DFT results

At the r2SCAN level, Al₃CoHf in Pnma, no. 62 shows a Co quadrupolar coupling constant CQ (absolute value) of 27.3 MHz and a highest nuclear quadrupole resonance frequency of cobalt of 5.85 MHz.
According to r2SCAN, NbTi₂Si₂ in P4/mbm, no. 127 has a Nb quadrupolar coupling constant CQ (absolute value) of 2.88 MHz, a highest nuclear quadrupole resonance frequency of niobium of 0.480 MHz, a main component Vzz of the EFG tensor at Si of -2.29 ×10²¹ V/m² and an EFG asymmetry (Si) of 0.06.
According to r2SCAN, Zn₁₁PdCa in C2/m, no. 12 has a Pd quadrupolar coupling constant CQ (absolute value) of 13.5 MHz and a highest nuclear quadrupole resonance frequency of palladium of 3.57 MHz.
According to r2SCAN, Al₃Mg₂Ge in R3̄m, no. 166 has an Al quadrupolar coupling constant CQ (absolute value) of 4.01 MHz, a highest nuclear quadrupole resonance frequency of aluminum of 1.16 MHz, a main component Vzz of the EFG tensor at Ge of -2.10 ×10²¹ V/m², an EFG asymmetry (Ge) of 0.00, a Ge quadrupolar coupling constant CQ (absolute value) of 9.94 MHz and a highest nuclear quadrupole resonance frequency of germanium of 1.66 MHz.
At the r²SCAN+U level, Mn₂HPO₃F₂ in Pnma, no. 62 shows a H quadrupolar coupling constant CQ (absolute value) of 0.121 MHz, a highest nuclear quadrupole resonance frequency of hydrogen of 0.091 MHz, a main component Vzz of the EFG tensor at P of -2.84 ×10²¹ V/m², an EFG asymmetry (P) of 0.12, a main component Vzz of the EFG tensor at F of -4.91 ×10²¹ V/m² and an EFG asymmetry (F) of 0.39.
According to r2SCAN, GaAuSc₂ in P4/mmm, no. 123 has a Ga quadrupolar coupling constant CQ (absolute value) of 14.5 MHz and a highest nuclear quadrupole resonance frequency of gallium of 7.26 MHz.
At the r²SCAN+U level, TlRa2Cu2CmO7 in Pmm2 shows a Cu quadrupolar coupling constant CQ (absolute value) of 36.2 MHz and a highest nuclear quadrupole resonance frequency of copper of 18.1 MHz.
At the r2SCAN level, Sc₃NaCs₂F₁₂ in R3̄m, no. 166 shows a Na quadrupolar coupling constant CQ (absolute value) of 2.00 MHz, a highest nuclear quadrupole resonance frequency of sodium of 1.00 MHz, a main component Vzz of the EFG tensor at Sc of -4.88 ×10²¹ V/m², an EFG asymmetry (Sc) of 0.24, a Sc quadrupolar coupling constant CQ (absolute value) of 26.0 MHz and a highest nuclear quadrupole resonance frequency of scandium of 5.53 MHz.
According to r²SCAN+rVV10, C₆H₂N₆O₂ in P2₁/c, no. 14 has an O quadrupolar coupling constant CQ (absolute value) of 11.0 MHz and a highest nuclear quadrupole resonance frequency of oxygen of 3.27 MHz.
According to r²SCAN+rVV10, C₁₄H₈Cl₂O₂ in P2/c, no. 13 has a Cl quadrupolar coupling constant CQ (absolute value) of 67.5 MHz and a highest nuclear quadrupole resonance frequency of chlorine of 33.9 MHz.
At the r2SCAN level, Ba2Am(BO3)2 in C2/m shows a B quadrupolar coupling constant CQ (absolute value) of 2.54 MHz and a highest nuclear quadrupole resonance frequency of boron of 1.27 MHz.
At the r²SCAN+U level, MoTiF₆ in C2/m, no. 12 shows a Mo quadrupolar coupling constant CQ (absolute value) of 2.03 MHz and a highest nuclear quadrupole resonance frequency of molybdenum of 0.610 MHz.
According to r2SCAN, ZnGeO3 in Pmma has a Ge quadrupolar coupling constant CQ (absolute value) of 29.4 MHz and a highest nuclear quadrupole resonance frequency of germanium of 4.85 MHz.
According to r²SCAN+rVV10, LuHCl₂ in P6₃/mmc, no. 194 has a H quadrupolar coupling constant CQ (absolute value) of 0.044 MHz, a highest nuclear quadrupole resonance frequency of hydrogen of 0.033 MHz, a main component Vzz of the EFG tensor at Cl of 1.06 ×10²¹ V/m², an EFG asymmetry (Cl) of 0.00, a Cl quadrupolar coupling constant CQ (absolute value) of 2.10 MHz and a highest nuclear quadrupole resonance frequency of chlorine of 1.05 MHz.
According to r2SCAN, SnHfCaBaO₆ in F4̄3m, no. 216 has an O quadrupolar coupling constant CQ (absolute value) of 2.46 MHz and a highest nuclear quadrupole resonance frequency of oxygen of 0.686 MHz.
According to r2SCAN, LaMn6GaGe5 in Amm2 has a Ga quadrupolar coupling constant CQ (absolute value) of 54.7 MHz and a highest nuclear quadrupole resonance frequency of gallium of 27.6 MHz.